compound  symmetry  case  functional  remark  p-projected spin magnetization within the atom's PAW sphere [electrons]
periclase (magnesium monoxide)  -  Cr_Mg, charge +2, spin 1, about C2h symmetry, nucleus: O with 1 Cr at 1.92 Å and 5 Mg at 2.14 to 2.35 Å, 1.92 Å from the atom with the most spin, mean of 4 alike  DFT-HSE06  -  -0.017
wurtzite aluminium nitride  -  (Mg_Al–Mg_Al) defect complex, charge -1, spin 1/2, about Cs symmetry, nucleus: N with 2 Al at 1.86 Å and 2 Mg at 2.07 to 2.14 Å, with the most spin  DFT-HSE06  -  0.463
alpha-aluminum(III) oxide  R-3c  (Hf_Al–Si_Al) defect complex, charge -1, spin 1/2, about C3 symmetry, nucleus: O with 4 Al at 1.83 to 1.99 Å, 4.14 Å from the atom with the most spin, mean of 3 alike  DFT-HSE06  this charge is never the stable one  0.002
baddeleyite (zirconium(IV) oxide)  -  Mo_Zr, charge -1, spin 3/2, about C1 symmetry, nucleus: O with 2 Zr at 2.00 to 2.13 Å and 1 Mo at 2.03 Å, 2.03 Å from the atom with the most spin  DFT-HSE06  -  0.019
beta-gallium sesquioxide  C2/m  (Ca_Ga–Ga_i) defect complex, charge +1, spin 1/2, on the Ga site with 6 O at a mean 2.00 Å, about C1 symmetry, nucleus: O with 4 Ga at 1.90 to 2.11 Å, 2.92 Å from the atom with the most spin  DFT-HSE06  this charge is never the stable one  0.047
HfO2  Pca21  C on O's site next to Si on Hf's site, charge -1, spin 1/2, on the O site with 4 Hf at a mean 2.18 Å, about C1 symmetry, nucleus: O with 1 Si at 1.69 Å and 2 Hf at 2.07 to 2.24 Å, 2.64 Å from the atom with the most spin  DFT-HSE06  this charge is never the stable one; the electron may be partly the host's own  0.022